Q: What does PBEsol give for Mn₃Ge (Pm-3m, cubic) (+4.5% shear strain between [001] and [110])?
A: The calculated energy gap is 0.00 eV.
When unstrained Mn3Ge (phase not stated) is measured, the band gap is 0 eV (a metal, no gap).

Task: estimate the PET-OMat-S (machine-learned potential) result for CoGe2 (Cmce).
Answer: G_VRH 55.99 GPa, VRH-averaged elastic modulus E 145.8 GPa, Poisson's ratio (Voigt–Reuss–Hill average) 0.302, aggregate compressional wave velocity VP 5.063 km/s, aggregate shear-wave velocity VS 2.695 km/s and θD^el 366.3 K

Task: estimate the HSE06 result for VCu3 (Pm-3m).
Answer: cell volume per atom 13.3 Å³/atom

Q: What does PET-OMat-S (machine-learned potential) give for Sr₂Fe₂CP₂ (C2/m, monoclinic)?
A: The bulk modulus B is 76 GPa.

Q: What does r2SCAN give for Hg2Ge2PAs3 (C2) (C2 order with 42% unlike pairs)?
A: The calculated energy gap is 0.00 eV.

Task: estimate the PBEsol result for Ba5P2OSe (P4/mmm).
Answer: calculated energy gap 0.56 eV

Task: estimate the CAM-B3LYP result for Cs₂TlBr₃ (Immm, orthorhombic).
Answer: calculated direct band gap 7.537 eV

Q: What does PBEsol give for Cs₂RhI₅ (P4/mmm, tetragonal)?
A: The E_f is -1.06 eV/atom.

Q: What does HSE06 give for URhP₂ (P4/nmm, tetragonal)?
A: The D(E) averaged from about 0.2 eV below to about 0.2 eV above EF is 0.640 states/eV per atom.

Task: estimate the AM05 result for lanthanum oxyorthosilicate (La₂SiO₅) (C2/c, monoclinic) (-3% biaxial strain in the (001) plane).
Answer: average electron effective mass 0.84 m₀

Task: estimate the MN15-L result for HgSnBi₂ (P4/mmm, tetragonal) (remark: doubtful).
Answer: D(E) averaged from about 0.2 eV below to about 0.2 eV above EF 0.501 states/eV per atom and Fermi velocity averaged over the Fermi surface 8.386 10⁵ m/s

Task: estimate the MS0 result for Ga₃AlN₂As₂ (Pm, monoclinic) (-2% biaxial strain in the (001) plane).
Answer: D(E) averaged from about 0.2 eV below to about 0.2 eV above EF 0.033 states/eV per atom

Q: What does r2SCAN give for MnZnGa₄O₈ (F-43m, cubic) (+1% biaxial strain in the (111) plane)?
A: The average electron effective mass is 0.25 m₀.

Task: estimate the r2SCAN result for Mn₂Cu₉Sb (P4/mmm, tetragonal) (at 1.5 GPa).
Answer: magnetic moment 0.75 μ_B/atom

Q: What does HSE06 give for Al₇Sb₅As₂ (R3m, rhombohedral) (-2% biaxial strain in the (0001) plane)?
A: The calculated direct band gap is 1.279 eV.

Q: What does OFR2 give for Co₄Ni₃Pd (P-6m2, hexagonal)?
A: The D(E) averaged from about 0.2 eV below to about 0.2 eV above EF is 0.981 states/eV per atom, the degree of spin polarisation around EF is -69.03 % and the max. atomic spin moment ms is 1.776 Bohr magnetons.

Q: What does r2SCAN give for CaSeF₆ (C2/m, monoclinic) (remark: doubtful: two programs disagree under PBEsol)?
A: The average nearest-neighbor distance ⟨dNN⟩ is 1.978 Å and the avg. NN distance at the Se site (6 neighbors) is 1.938 Å.

Task: estimate the PET-MAD-S 1.6+D3(BJ) (machine-learned potential) result for TiSn₃SSe₇ (P3m1, trigonal).
Answer: cell volume per atom 24.7 Å³/atom

Q: What does r2SCAN give for MgSc₂Pb₂ (P4/mbm, tetragonal)?
A: The cell volume per atom is 24.5 Å³/atom.

Q: What does optB88-vdW give for Xe (P63/mmc) (at 4 GPa)?
A: The calculated direct band gap is 6.473 eV.
Experiment gives Xe (fcc, Fm-3m) at ambient pressure a band gap of 9.3 eV.

Q: What does r2SCAN give for AgPSe (Pnma, orthorhombic) (-1.6% biaxial strain in the (001) plane)?
A: The unit-cell parameter a is 12.21 Å, the b-axis lattice constant is 3.593 Å, the lattice parameter c is 6.119 Å, the density ρ is 5.387 g/cm³, the average nearest-neighbor distance ⟨dNN⟩ is 2.288 Å and the minimum first-shell distance around P is 2.233 Å.

Q: What does r2SCAN+rVV10 give for Sc₄AgNi₂Li (R-3m, rhombohedral)?
A: The cell volume per atom is 17.3 Å³/atom.

Task: estimate the LDA result for CoPtBr₆ (C2/m, monoclinic) (spins alternating (010) planes) (remark: doubtful: it includes the strain energy of another functional's geometry).
Answer: ΔE vs. the FM-initialized calculation 0.54 meV per Co atom

Task: estimate the PBEsol result for NiCuPTe2 (Cmc21).
Answer: calculated energy gap 0.00 eV

Task: estimate the PET-OMat-S (machine-learned potential) result for RbCr₅S₈ (C2/m, monoclinic) (+1% biaxial strain in the (001) plane).
Answer: ΔE vs. the undeformed cell 1.519 meV per atom and mean biaxial stress (tension positive) 1.253 GPa

Task: estimate the r2SCAN+rVV10 result for GaBN₂ (Aem2, orthorhombic) (at 4 GPa).
Answer: average electron effective mass 0.76 m₀

Task: estimate the r2SCAN result for Pb₄HgS₃Se₂ (I4/mmm, tetragonal).
Answer: photon energy at which the absorption coefficient reaches 10 μm⁻¹ 1.583 eV, reflectivity at 589 nm 43.86 %, refractive index at 589 nm 4.581, k at 589 nm 1.222, refractive index at 193 nm 1.023 and k at 193 nm 1.627

Q: What does HSE06+D3 give for C6H6BFO2 (P21/c) (+2% biaxial strain in the (010) plane)?
A: The average electron effective mass is 2.87 m₀.

Q: What does rev-vdW-DF2 give for hexagonal GeSb4Te7 (P-3m1) (+4.5% shear strain between [0001] and [1-100])?
A: The ΔE vs. the undeformed cell is 7.309 meV per atom and the tangential stress is 1.666 GPa.

Task: estimate the HSE06 result for GeClBr (C2/m, monoclinic).
Answer: calculated direct band gap 3.393 eV

Q: What does WC give for K2NiF4-type calcium orthogermanate (-0.75% biaxial strain in the (100) plane)?
A: The calculated direct band gap is 3.903 eV.

Task: estimate the optPBE-vdW result for NpPd₃ (P6₃/mmc, hexagonal).
Answer: D(E) averaged from about 0.4 eV below to about 0.4 eV above EF 2.090 states/eV per atom, degree of spin polarisation around EF 92.67 % and max. atomic spin moment ms 3.453 Bohr magnetons
As measured, NpPd3 (Pm-3m) has an ordered moment of 2 μB (for Np, 4.2 K).